Computed values

formula  symmetry  system  functional  remark  defect formation enthalpy ΔHf [eV]
monoclinic Be₅CdO₆  Cm  neutral oxygen-site vacancy (site 5 of 6), 36-atom supercell, referenced to the pure elements  TPSS  doubtful: it includes the strain energy of another functional's geometry  5.67